{"compound": "Ni-decorated Σ9 (114)[1-10] symmetric tilt grain boundary in fcc Rh", "system": "0.82 at/nm² of solute", "method": "RPBE", "remark": "the same calculation in r2SCAN missed its lab check", "strongest-binding-site segregation energy, relative to the most stable site in bulk Rh (negative if bound) [eV]": -0.21}